Calculated properties

orthorhombic Ca5MgCu2 [Immm, #71] / r²SCAN / interband part of Im ε(ω) at a photon energy of 0.5 eV 110 / interband part of Im ε(ω) at a photon energy of 0.75 eV 48 / interband part of Im ε(ω) at a photon energy of 1 eV 29 / interband part of Im ε(ω) at a photon energy of 1.25 eV 21 / interband part of Im ε(ω) at a photon energy of 1.5 eV 12 / interband part of Im ε(ω) at a photon energy of 2 eV 6.5
La5Se7 [C2/m] / r²SCAN+rVV10 / interband part of Im ε(ω) at a photon energy of 0.5 eV 3.8 / interband part of Im ε(ω) at a photon energy of 0.75 eV 4.6 / interband part of Im ε(ω) at a photon energy of 1 eV 3.4 / interband part of Im ε(ω) at a photon energy of 1.25 eV 1.1 / interband part of Im ε(ω) at a photon energy of 1.5 eV 0.57 / interband part of Im ε(ω) at a photon energy of 2 eV 0.71
orthorhombic Cs2PtSb2 [Cmcm, #63] / GW (G0W0 from r²SCAN) / calculated energy band gap 1.40 eV
triclinic C14H14Cl2HgN2O [P-1, #2] / r²SCAN+rVV10 / energy separation between the two highest valence bands 0.30 eV
tetragonal Rb3Mn2Cl2F5 [I4/mmm, #139] / r²SCAN+U / mean combined spin moment of each Mn atom and the polarization it induces 5 μB
hexagonal YPdTl [P-62m, #189] / r²SCAN / absorption cross section per particle volume (C_abs/V) for a small sphere immersed in water, 400 to 700 nm 15 μm²/μm³ / absorption cross section per particle volume (C_abs/V) for a small sphere immersed in water, 700 to 1350 nm 6.0 μm²/μm³
Mn5Al2B2 [Cmce] / r²SCAN / largest spin magnetic moment in an atom-centered sphere 2.66 μB / total energy of the lowest non-AM ordering minus that of the lowest AM ordering -106 meV per magnetic atom
tetragonal Hf2Ir2Sn [P4/mbm, #127] / r²SCAN / tin 5p occupation number per atom 2.8 / normalized first moment of the occupied Sn 5p projected density of states about E_F -3.59 eV